crystal	case	functional	In-As bond length of the newly formed bond in the product [Å]	C-As bond length of the newly formed bond in the product [Å]
clean GaAs(001)-β2(2×4)	reaction In(CH3)3(g) → In(CH3)2* + CH3* (dissociative adsorption) at the two atoms of one dimer (bare As and bare As), the dimer is a top one, 2.55 nm² cell	r2SCAN+rVV10	2.67	1.97